* BaCa2O6Se in R-3, +2% biaxial strain in the (0001) plane: PET-OMat-S (machine-learned potential) lowest q = 0 optical phonon frequency ν_opt (minus sign if imaginary) 71.59 cm-1
* NScZr in P-6m2, +1.5% biaxial strain in the (11-20) plane: PBEsol lowest q = 0 optical phonon frequency ν_opt (minus sign if imaginary) 41.18 cm-1
* Al2TaTi in P2/m: PET-OMat-S (machine-learned potential) lowest q = 0 optical phonon frequency ν_opt (minus sign if imaginary) 109.9 cm-1
* BaZnIn2Ge in Imm2: HSE06 lowest q = 0 optical phonon frequency ν_opt (minus sign if imaginary) -36.04 cm-1